Computed values

the reaction HCN* → CN* + H* on Si-terminated MnP-type RhSi(011) (axes b < a < c); rev-vdW-DF2 (remark: not checked against measurements); reaction energy for separately adsorbed reactants and products: 0.06 eV
Nb adatom on free-standing 1H-MoS2 monolayer with a MoS_6 vacancy, one Mo removed with all six nearest S; RPBE on r²SCAN+rVV10 geometries (remark: not checked against measurements; the empty opening is metastable; leaving the opening costs more); penetration barrier through the sheet from the landing site: 0.75 eV